Calculated properties

AgGe2As3 (space group Cc), (010) surface, 18.3 Å film; r²SCAN+D3(BJ)-ATM+SOC (remark: doubtful: it includes the strain energy of another functional's geometry); γ_surf: 0.70 J/m^2
Cs2NaAlF6 (space group Fm-3m), S substituting for F, 1 in 24; PBE0-1/3; total spin magnetic moment of the cell: 1 μB; maximum site-projected spin moment: 0.553 μB
Bi3AsTe3 (space group No. 11); PBEsol (remark: without LO-TO splitting); highest optical phonon frequency at Γ: 145 cm^-1
Ir2CoPt (space group R3m), (11-20) surface, 8.1 Å film; r2SCAN (remark: doubtful); work function: 4.85 eV
inverse perovskite Ba3GeO (space group No. 62), (001) surface, 7.4 Å thin film; HSE06; avg. NN distance r_NN: 2.720 angstrom; vertical distance between the film's topmost and bottommost nuclei: 6.434 angstrom; shortest interatomic distance: 2.453 angstrom
AgNbSeS2 (space group No. 36); HSE06 (remark: doubtful); calculated bandgap: 0.32 eV
dreyerite (BVO), As dopant on a Bi site (As_{Bi}), 1 of 6 replaced; PBEsol; substitution energy E_sub: 1.39 eV
Cd2Zn3STe4 (space group No. 8), neutral S vacancy (V_{S}), 40-atom supercell; HSE06; calculated maximum gap around the Fermi energy: 1.788 eV; calculated HOMO-LUMO gap: 1.788 eV
antiperovskite Ba3SnO, S dopant on a Sn site (S_{Sn}), 1 of 7 replaced; r²SCAN+D3(BJ); substitution energy E_sub: -0.66 eV
Fe8Ni (space group No. 139), (100) surface, 8.4 Å thin film; PBEsol; electronic DOS in a window of about ±0.2 eV centered on the Fermi energy: 1.377 states/eV per atom; near-E_F spin polarization: -47.64 %; maximum site-projected spin moment: 2.920 μB
Cs5AuO2Se (space group No. 123), neutral Se vacancy (V_{Se}), 36-atom supercell; DD-r²SCANH; calculated maximum gap around the Fermi energy: 1.847 eV
Fe3PtN (space group No. 166); r2SCAN; a: 5.439 angstrom; cell parameter along the c axis: 6.666 angstrom
Mg2Nb2O7 (space group No. 2), neutral interstitial Nb (Nb_{i}), 44-atom supercell; r²SCAN+D3(BJ)-ATM; total spin magnetic moment of the cell: 1 μB; maximum site-projected spin moment: 0.472 μB
potassium dithiomolybdate (K2MoO2S2) (space group No. 15), (001) surface, 8.2 Å thin film; r²SCAN+rVV10; γ_surf: 0.26 J/m^2
TaW2S4Se2 (space group No. 8), 2D form, 1 monolayer; SCAN+rVV10 (remark: doubtful); work function: 5.51 eV
Nb2ReWSe8 (space group No. 8); r²SCAN+D3(BJ); cell volume per atom: 20.9 Å³ per atom
MgScCu2, (10-10) thin film, ~11 Å thick, indexed on the ordered crystal's axes; PBEsol; electronic DOS in a window of about ±0.2 eV centered on the Fermi energy: 0.754 states/eV per atom
GaAl3P3As, (11-20) thin film, ~10 Å thick, indexed on the ordered crystal's axes; HSE06; ionisation energy: 6.06 eV
PtRh2S4 (space group No. 141), Bi dopant on a S site (Bi_{S}), 1 of 16 replaced; r2SCAN; electronic DOS in a window of about ±0.4 eV centered on the Fermi energy: 0.482 states/eV per atom
Ca2RhN2 (space group No. 139), neutral H interstitial (H_{i}), 25-site supercell, all Δμ = 0 relative to the elemental phases; PET-MAD-S 1.6 (machine-learned potential); energy of formation: -0.15 eV
Hf2Zr2S5Se3 (space group No. 6); rVV10; calculated maximum gap around the Fermi energy: 0.321 eV; calculated HOMO-LUMO gap: 0.321 eV
LaMnF5 (space group No. 15), neutral F vacancy (V_{F}) (next to 1 Mn), 28-atom supercell; r2SCAN (remark: not the ground state); total spin magnetic moment of the cell: 19 μB; maximum site-projected spin moment: 4.385 μB
W2MoGe3Si3 (space group No. 107), (110) surface, 9.2 Å thin film; r2SCAN; work function: 4.35 eV
TaNbCl6Br2 (space group C2); rev-vdW-DF2; cell volume per atom: 25.5 Å³ per atom